Calculated properties

Calculations on PdSe2Br2Cl4 in P-1 with r²SCAN+D3(BJ) yield a lowest zone-centre optic mode frequency (negative when imaginary) of 38.45 1/cm. Calculations on Y2S2Se in R-3m with r²SCAN+D3(BJ) yield a computed band gap Eg of 2.7 eV.